{"compound": "Al(CH3)2* + NiCl2* → Al(CH3)2Cl* + NiCl* on Ni(111)", "method": "optB88-vdW//rev-vdW-DF2", "remark": "this method puts whole depositions too far uphill; a bond is so stretched that an adsorbate may be little more than its pieces; a pose with a barely broken bond is lower", "reaction energy (each species adsorbed separately) [eV]": 0.33}
{"compound": "PbF2 (β polymorph), (111) surface", "system": "ligand transfer F* + SiHCl(CH3)2 → Cl* + SiHF(CH3)2, which hands Cl to a top Pb atom (originally bonded to 7 F), 1.35 nm² cell", "method": "r2SCAN+rVV10", "remark": "not checked against measurements; may include a rearrangement of the surface", "reaction energy (from the separated reactants to the adsorbed products, before desorption) [eV]": -1.22}